{"compound": "MgCdZn2Te4", "space_group": "P3m1", "method": "PET-OMat-S (machine-learned potential)", "elastic stiffness coefficient c44 [GPa]": 13.07, "Poisson's ratio νH in the Hill approximation": 0.316, "polycrystalline longitudinal sound velocity [km/s]": 3.421, "transverse elastic wave velocity in the polycrystal [km/s]": 1.774, "Debye temperature (elastic) [K]": 185.3}
{"compound": "FeRhPd2", "space_group": "P4/mmm, No. 123", "method": "PET-OMat-S (machine-learned potential)", "elastic stiffness coefficient c44 [GPa]": 105.6, "Poisson's ratio νH in the Hill approximation": 0.281, "polycrystalline longitudinal sound velocity [km/s]": 4.764, "transverse elastic wave velocity in the polycrystal [km/s]": 2.629, "Debye temperature (elastic) [K]": 359.1}
{"compound": "Pt3Cu4", "space_group": "R3m, No. 160", "method": "PET-OMAD-S (machine-learned potential)", "elastic stiffness coefficient c44 [GPa]": 50.40, "Poisson's ratio νH in the Hill approximation": 0.334, "polycrystalline longitudinal sound velocity [km/s]": 4.437, "transverse elastic wave velocity in the polycrystal [km/s]": 2.216, "Debye temperature (elastic) [K]": 313.4}
{"compound": "ordered Mg0.5Hg0.5Se0.25Te0.75", "space_group": "P3m1, No. 156", "method": "MACE-MPA-0 (machine-learned potential)", "elastic stiffness coefficient c44 [GPa]": 10.91, "Poisson's ratio νH in the Hill approximation": 0.333, "polycrystalline longitudinal sound velocity [km/s]": 3.044, "transverse elastic wave velocity in the polycrystal [km/s]": 1.523, "Debye temperature (elastic) [K]": 156.4}